DFT results

Th7Ru3 (P6_3mc, No. 186); r²SCAN; average interband ε2 from 800 to 2500 nm 77.1; ⟨σ_abs⟩/V over the 700–1350 nm band for a small sphere in H₂O 2.9 μm² per μm³; ⟨σ_abs⟩/V over the 400–700 nm band for a small sphere in H₂O 12.7 μm² per μm³
Sn2Sb12P7 (P-3, No. 147); r²SCAN; average interband ε2 from 800 to 2500 nm 56.7; ⟨σ_abs⟩/V over the 700–1350 nm band for a small sphere in H₂O 3.4 μm² per μm³; ⟨σ_abs⟩/V over the 400–700 nm band for a small sphere in H₂O 11.1 μm² per μm³
Ru2TiGe (Fm-3m), wavelength: 633, thickness: 10; PBE; average interband ε2 from 800 to 2500 nm 9.7
LiLu2Ir (Fm-3m, No. 225); r²SCAN; average interband ε2 from 800 to 2500 nm 20.1; ⟨σ_abs⟩/V over the 700–1350 nm band for a small sphere in H₂O 9.3 μm² per μm³; ⟨σ_abs⟩/V over the 400–700 nm band for a small sphere in H₂O 18.4 μm² per μm³
BaRu2Sb2 (I4/mmm, No. 139); r²SCAN; average interband ε2 from 800 to 2500 nm 17.5; ⟨σ_abs⟩/V over the 700–1350 nm band for a small sphere in H₂O 6.7 μm² per μm³; ⟨σ_abs⟩/V over the 400–700 nm band for a small sphere in H₂O 19.0 μm² per μm³
Chevrel-phase YMo6S8 (R-3); r²SCAN; average interband ε2 from 800 to 2500 nm 2.9; ⟨σ_abs⟩/V over the 700–1350 nm band for a small sphere in H₂O 1.2 μm² per μm³; ⟨σ_abs⟩/V over the 400–700 nm band for a small sphere in H₂O 8.0 μm² per μm³
KSr2Rh (P-3m1, No. 164); r²SCAN; average interband ε2 from 800 to 2500 nm 15.0; ⟨σ_abs⟩/V over the 700–1350 nm band for a small sphere in H₂O 13.1 μm² per μm³; ⟨σ_abs⟩/V over the 400–700 nm band for a small sphere in H₂O 48.2 μm² per μm³